Simulation summary

Q: What does r2SCAN shifted to the HSE06 gap give for CoCr2Se4 (C2/m)?
A: The computed absorption onset energy minus bandgap is 0.12 eV, the direct-transition absorption onset at α = 10 × 10⁴ cm⁻¹ is 1.59 eV, the optical absorption coefficient for vertical transitions at a wavelength of 589 nm is 32 per μm and the theoretical maximum power conversion efficiency of a 0.5 μm thick solar cell from direct absorption is 29.7 %.

Q: What does r2SCAN shifted to the HSE06 gap give for Ac2FeN3 (#71)?
A: The computed absorption onset energy minus bandgap is 0.39 eV, the direct-transition absorption onset at α = 10 × 10⁴ cm⁻¹ is 1.56 eV, the optical absorption coefficient for vertical transitions at a wavelength of 589 nm is 36 per μm and the theoretical maximum power conversion efficiency of a 0.5 μm thick solar cell from direct absorption is 15.8 %.

Q: What does r2SCAN shifted to the HSE06 gap give for O2Pb (#12)?
A: The computed absorption onset energy minus bandgap is 0.39 eV, the direct-transition absorption onset at α = 10 × 10⁴ cm⁻¹ is 2.39 eV, the optical absorption coefficient for vertical transitions at a wavelength of 589 nm is 8.0 per μm and the theoretical maximum power conversion efficiency of a 0.5 μm thick solar cell from direct absorption is 18.6 %.

Task: estimate the r2SCAN shifted to the HSE06 gap result for O5Tl4W (#87).
Answer: computed absorption onset energy minus bandgap 0.28 eV, direct-transition absorption onset at α = 10 × 10⁴ cm⁻¹ 3.34 eV, optical absorption coefficient for vertical transitions at a wavelength of 589 nm 0.00 per μm and theoretical maximum power conversion efficiency of a 0.5 μm thick solar cell from direct absorption 6.3 %

Task: estimate the r2SCAN shifted to the HSE06 gap result for Cu10Fe2S13Sb4 (#121).
Answer: computed absorption onset energy minus bandgap 0.09 eV, direct-transition absorption onset at α = 10 × 10⁴ cm⁻¹ 1.54 eV, optical absorption coefficient for vertical transitions at a wavelength of 589 nm 35 per μm and theoretical maximum power conversion efficiency of a 0.5 μm thick solar cell from direct absorption 29.7 %

Q: What does r2SCAN shifted to the HSE06 gap+SOC give for C12H14Cl2I4N2Pb (#14)?
A: The computed absorption onset energy minus bandgap is 0.00 eV, the direct-transition absorption onset at α = 10 × 10⁴ cm⁻¹ is 2.93 eV, the optical absorption coefficient for vertical transitions at a wavelength of 589 nm is 0.00 per μm and the theoretical maximum power conversion efficiency of a 0.5 μm thick solar cell from direct absorption is 18.5 %.

Q: What does r2SCAN+U shifted to the HSE06 gap give for MoO6Sn2 (#136)?
A: The computed absorption onset energy minus bandgap is 0.10 eV, the direct-transition absorption onset at α = 10 × 10⁴ cm⁻¹ is 3.94 eV, the optical absorption coefficient for vertical transitions at a wavelength of 589 nm is 0.96 per μm and the theoretical maximum power conversion efficiency of a 0.5 μm thick solar cell from direct absorption is 11.1 %.

Q: What does r2SCAN+rVV10 shifted to the HSE06 gap give for CsFNpSe2 (#11)?
A: The computed absorption onset energy minus bandgap is 0.31 eV, the direct-transition absorption onset at α = 10 × 10⁴ cm⁻¹ is 3.16 eV, the optical absorption coefficient for vertical transitions at a wavelength of 589 nm is 0.00 per μm and the theoretical maximum power conversion efficiency of a 0.5 μm thick solar cell from direct absorption is 14.4 %.

Q: What does r2SCAN shifted to the HSE06 gap give for BiPdO3 (P21/m)?
A: The computed absorption onset energy minus bandgap is 0.17 eV, the direct-transition absorption onset at α = 10 × 10⁴ cm⁻¹ is 2.16 eV, the optical absorption coefficient for vertical transitions at a wavelength of 589 nm is 7.6 per μm and the theoretical maximum power conversion efficiency of a 0.5 μm thick solar cell from direct absorption is 27.5 %.

Q: What does r2SCAN+rVV10 shifted to the HSE06 gap give for CeCs4S8Sm3 (#166) (remark: 4f levels left out)?
A: The computed absorption onset energy minus bandgap is 2.28 eV, the direct-transition absorption onset at α = 10 × 10⁴ cm⁻¹ is 5.16 eV, the optical absorption coefficient for vertical transitions at a wavelength of 589 nm is 0.00 per μm and the theoretical maximum power conversion efficiency of a 0.5 μm thick solar cell from direct absorption is 3.0 %.

Q: What does r2SCAN+rVV10 shifted to the HSE06 gap give for CeCs3La2Te6 (#12)?
A: The computed absorption onset energy minus bandgap is 1.39 eV, the direct-transition absorption onset at α = 10 × 10⁴ cm⁻¹ is 3.90 eV, the optical absorption coefficient for vertical transitions at a wavelength of 589 nm is 0.00 per μm and the theoretical maximum power conversion efficiency of a 0.5 μm thick solar cell from direct absorption is 2.1 %.

Q: What does r2SCAN shifted to the HSE06 gap give for alpha-N2SZr2?
A: The computed absorption onset energy minus bandgap is 1.45 eV, the direct-transition absorption onset at α = 10 × 10⁴ cm⁻¹ is 3.69 eV, the optical absorption coefficient for vertical transitions at a wavelength of 589 nm is 0.00 per μm and the theoretical maximum power conversion efficiency of a 0.5 μm thick solar cell from direct absorption is 2.5 %.